Simulation summary

| Compound | Symmetry | Method | Remark | Energy of mixing from Sc3In2N5 and Sc3Al2N5 in the R-3m structure [meV/atom] |
|---|---|---|---|---|
| Sc3AlInN5 | P2/m | LAK | doubtful: it includes the strain energy of another functional's geometry | 49.71 |